DFT results

Compound & Case & Theory & Remark & Core-level Al 2p binding-energy shift (relative to the perfect crystal) [eV] \\
\hline
α-aluminium oxide & chlorine-on-oxygen substitution next to a silicon-on-aluminum substitution (ClO–SiAl), charge 0, atom: Al with 5 O at 1.80 to 2.08 Å and 1 Cl at 2.12 Å, 2.1 Å from the defect & HSE06 ΔSCF on r2SCAN geometries & such values missed their lab check, which had only other elements & 0.15 \\